## TaNb3Mo (#8)
DFT-r2SCAN results
imaginary part of the dielectric constant due to interband transitions at 0.5 eV: 126
imaginary part of the dielectric constant due to interband transitions at 0.75 eV: 49
imaginary part of the dielectric constant due to interband transitions at 1 eV: 23
imaginary part of the dielectric constant due to interband transitions at 1.25 eV: 19
imaginary part of the dielectric constant due to interband transitions at 1.5 eV: 20
imaginary part of the dielectric constant due to interband transitions at 2 eV: 22

## La2MgSnN (#123)
DFT-r2SCAN results
imaginary part of the dielectric constant due to interband transitions at 0.5 eV: 24
imaginary part of the dielectric constant due to interband transitions at 0.75 eV: 11
imaginary part of the dielectric constant due to interband transitions at 1 eV: 7.6
imaginary part of the dielectric constant due to interband transitions at 1.25 eV: 7.2
imaginary part of the dielectric constant due to interband transitions at 1.5 eV: 12
imaginary part of the dielectric constant due to interband transitions at 2 eV: 14

## LaCu5Al7 (#44)
DFT-r2SCAN results
imaginary part of the dielectric constant due to interband transitions at 3 eV: 18
imaginary part of the dielectric constant due to interband transitions at 5 eV: 8.2

## Y3Pt2Si3 (#63)
DFT-r2SCAN results
imaginary part of the dielectric constant due to interband transitions at 3 eV: 12
imaginary part of the dielectric constant due to interband transitions at 5 eV: 9.3

## Sc2Pd3Si5 (Ibam)
DFT-r2SCAN results
imaginary part of the dielectric constant due to interband transitions at 0.5 eV: 48
imaginary part of the dielectric constant due to interband transitions at 0.75 eV: 39
imaginary part of the dielectric constant due to interband transitions at 1 eV: 33
imaginary part of the dielectric constant due to interband transitions at 1.25 eV: 26
imaginary part of the dielectric constant due to interband transitions at 1.5 eV: 25
imaginary part of the dielectric constant due to interband transitions at 2 eV: 21

## Y2NS (#194)
DFT-r2SCAN results
imaginary part of the dielectric constant due to interband transitions at 3 eV: 2.8
imaginary part of the dielectric constant due to interband transitions at 5 eV: 3.8

## Ca2CuAg (Amm2)
DFT-r2SCAN results
imaginary part of the dielectric constant due to interband transitions at 3 eV: 3.8
imaginary part of the dielectric constant due to interband transitions at 5 eV: 2.3

## Zr2As2SeS (#44)
DFT-r2SCAN results
imaginary part of the dielectric constant due to interband transitions at 3 eV: 14
imaginary part of the dielectric constant due to interband transitions at 5 eV: 10

## C15 Laves phase BaPt2
DFT-r2SCAN results
imaginary part of the dielectric constant due to interband transitions at 3 eV: 8.8
imaginary part of the dielectric constant due to interband transitions at 5 eV: 8.1

## YbAc2Mg (#225)
DFT-r2SCAN results
imaginary part of the dielectric constant due to interband transitions at 3 eV: 10
imaginary part of the dielectric constant due to interband transitions at 5 eV: 2.4

## Sc6RuRh (#139)
DFT-r2SCAN results
imaginary part of the dielectric constant due to interband transitions at 3 eV: 12
imaginary part of the dielectric constant due to interband transitions at 5 eV: 7.9

## LaRh2Sn (#166)
DFT-r2SCAN results
imaginary part of the dielectric constant due to interband transitions at 0.5 eV: 61
imaginary part of the dielectric constant due to interband transitions at 0.75 eV: 31
imaginary part of the dielectric constant due to interband transitions at 1 eV: 26
imaginary part of the dielectric constant due to interband transitions at 1.25 eV: 20
imaginary part of the dielectric constant due to interband transitions at 1.5 eV: 16
imaginary part of the dielectric constant due to interband transitions at 2 eV: 21

## MgAu6Zn2 (#164)
DFT-r2SCAN results
imaginary part of the dielectric constant due to interband transitions at 0.5 eV: 114
imaginary part of the dielectric constant due to interband transitions at 0.75 eV: 49
imaginary part of the dielectric constant due to interband transitions at 1 eV: 21
imaginary part of the dielectric constant due to interband transitions at 1.25 eV: 13
imaginary part of the dielectric constant due to interband transitions at 1.5 eV: 9.8
imaginary part of the dielectric constant due to interband transitions at 2 eV: 5.7

## Mg2PdIn (#123)
DFT-r2SCAN results
imaginary part of the dielectric constant due to interband transitions at 0.5 eV: 68
imaginary part of the dielectric constant due to interband transitions at 0.75 eV: 46
imaginary part of the dielectric constant due to interband transitions at 1 eV: 41
imaginary part of the dielectric constant due to interband transitions at 1.25 eV: 45
imaginary part of the dielectric constant due to interband transitions at 1.5 eV: 38
imaginary part of the dielectric constant due to interband transitions at 2 eV: 13

## HfTaSe4 (#12)
r²SCAN+rVV10 results
imaginary part of the dielectric constant due to interband transitions at 0.5 eV: 1.6
imaginary part of the dielectric constant due to interband transitions at 0.75 eV: 1.9
imaginary part of the dielectric constant due to interband transitions at 1 eV: 3.2
imaginary part of the dielectric constant due to interband transitions at 1.25 eV: 5.9
imaginary part of the dielectric constant due to interband transitions at 1.5 eV: 9.4
imaginary part of the dielectric constant due to interband transitions at 2 eV: 11

## LaYSc2Se4 (P2/m)
DFT-r2SCAN results
imaginary part of the dielectric constant due to interband transitions at 0.5 eV: 22
imaginary part of the dielectric constant due to interband transitions at 0.75 eV: 6.5
imaginary part of the dielectric constant due to interband transitions at 1 eV: 3.8
imaginary part of the dielectric constant due to interband transitions at 1.25 eV: 3.2
imaginary part of the dielectric constant due to interband transitions at 1.5 eV: 2.9
imaginary part of the dielectric constant due to interband transitions at 2 eV: 2.6

## BaTaS3 (P63/mmc)
DFT-r2SCAN results
imaginary part of the dielectric constant due to interband transitions at 3 eV: 7.4
imaginary part of the dielectric constant due to interband transitions at 5 eV: 6.9

## AgSn5 (#65)
DFT-r2SCAN results
imaginary part of the dielectric constant due to interband transitions at 3 eV: 7.6
imaginary part of the dielectric constant due to interband transitions at 5 eV: 2.8

## Mg2In (#2)
DFT-r2SCAN results
imaginary part of the dielectric constant due to interband transitions at 0.5 eV: 116
imaginary part of the dielectric constant due to interband transitions at 0.75 eV: 61
imaginary part of the dielectric constant due to interband transitions at 1 eV: 39
imaginary part of the dielectric constant due to interband transitions at 1.25 eV: 49
imaginary part of the dielectric constant due to interband transitions at 1.5 eV: 42
imaginary part of the dielectric constant due to interband transitions at 2 eV: 18

## TiNb2Mo (#123)
DFT-r2SCAN results
imaginary part of the dielectric constant due to interband transitions at 3 eV: 19
imaginary part of the dielectric constant due to interband transitions at 5 eV: 19

## K2SrZnBi2 (#26)
r²SCAN+rVV10 results
imaginary part of the dielectric constant due to interband transitions at 3 eV: 13
imaginary part of the dielectric constant due to interband transitions at 5 eV: 4.9

## Te2Se (#194)
r²SCAN+rVV10 results
imaginary part of the dielectric constant due to interband transitions at 3 eV: 7.9
imaginary part of the dielectric constant due to interband transitions at 5 eV: 2.3

## Y2IrSi3 (#194)
DFT-r2SCAN results
imaginary part of the dielectric constant due to interband transitions at 0.5 eV: 32
imaginary part of the dielectric constant due to interband transitions at 0.75 eV: 33
imaginary part of the dielectric constant due to interband transitions at 1 eV: 22
imaginary part of the dielectric constant due to interband transitions at 1.25 eV: 18
imaginary part of the dielectric constant due to interband transitions at 1.5 eV: 23
imaginary part of the dielectric constant due to interband transitions at 2 eV: 18

## LiYPt2Ge2 (#164)
DFT-r2SCAN results
imaginary part of the dielectric constant due to interband transitions at 3 eV: 8.2
imaginary part of the dielectric constant due to interband transitions at 5 eV: 8.1

## Ca2Au3Al4Ge2 (#65)
DFT-r2SCAN results
imaginary part of the dielectric constant due to interband transitions at 3 eV: 14
imaginary part of the dielectric constant due to interband transitions at 5 eV: 6.1

## MgHfSb (P4/nmm)
DFT-r2SCAN results
imaginary part of the dielectric constant due to interband transitions at 3 eV: 21
imaginary part of the dielectric constant due to interband transitions at 5 eV: 12

## B11 TiAu (P4/nmm)
DFT-r2SCAN results
imaginary part of the dielectric constant due to interband transitions at 3 eV: 18
imaginary part of the dielectric constant due to interband transitions at 5 eV: 12

## BaCu4Al8 (#139)
DFT-r2SCAN results
imaginary part of the dielectric constant due to interband transitions at 3 eV: 17
imaginary part of the dielectric constant due to interband transitions at 5 eV: 5.9

## Ta3C2 (P-3m1)
DFT-r2SCAN results
imaginary part of the dielectric constant due to interband transitions at 0.5 eV: 84
imaginary part of the dielectric constant due to interband transitions at 0.75 eV: 53
imaginary part of the dielectric constant due to interband transitions at 1 eV: 39
imaginary part of the dielectric constant due to interband transitions at 1.25 eV: 30
imaginary part of the dielectric constant due to interband transitions at 1.5 eV: 28
imaginary part of the dielectric constant due to interband transitions at 2 eV: 25

## Pd6CuIn (#123)
DFT-r2SCAN results
imaginary part of the dielectric constant due to interband transitions at 0.5 eV: 83
imaginary part of the dielectric constant due to interband transitions at 0.75 eV: 47
imaginary part of the dielectric constant due to interband transitions at 1 eV: 29
imaginary part of the dielectric constant due to interband transitions at 1.25 eV: 24
imaginary part of the dielectric constant due to interband transitions at 1.5 eV: 21
imaginary part of the dielectric constant due to interband transitions at 2 eV: 18

## NH4AgCl3 (P-4m2)
DFT-r2SCAN results
imaginary part of the dielectric constant due to interband transitions at 3 eV: 0.12
imaginary part of the dielectric constant due to interband transitions at 5 eV: 0.04

## Sr2Ag5Zn2 (#123)
DFT-r2SCAN results
imaginary part of the dielectric constant due to interband transitions at 0.5 eV: 100
imaginary part of the dielectric constant due to interband transitions at 0.75 eV: 60
imaginary part of the dielectric constant due to interband transitions at 1 eV: 28
imaginary part of the dielectric constant due to interband transitions at 1.25 eV: 18
imaginary part of the dielectric constant due to interband transitions at 1.5 eV: 19
imaginary part of the dielectric constant due to interband transitions at 2 eV: 10